Simulation summary

Formula & System & Theory & Remark & Result \\
\hline
β-phase Si$_3$N$_4$ (0001) surface with areal densities of 6.0 NH$_2$/nm² and 6.0 NH/nm² & band of the Si-N stretch of NH2 bonded to Si (2 modes per cell) at the reacting site before the step N-HfCl(NH2)2* + NH3 → N-Hf(NH2)3* + HCl (earlier: HfCl4 binds at N-H and loses Cl as HCl, then NH3 replaces the grafted group's Cl with NH2, releasing HCl (twice)), 1.5 nm² cell & r2SCAN+rVV10 & less sure, as it couples to atoms that were held & share of the named motion in the band 62 % \\
capacitor at V = 0 (film: wurtzite ZnO (0001), both electrodes: HfN (111) with N termination) & 8 cation planes thick, rock-salt HfN strained to fit the film, abrupt single-domain model & r2SCAN+rVV10 & not checked against measurements & lower principal strain of the electrode to fit the film (positive if tensile) 1.1 %; higher principal strain of the electrode to fit the film (positive if tensile) 1.1 % \\